Computed values

PBEsol run on ZrSi3C4 (R3m) finished: enthalpy of formation = -0.08 eV atom⁻¹
MACE-MPA-0 (machine-learned potential) run on In3BN2P2 (P-4m2) finished: average volume per atom = 17.0 Å3/atom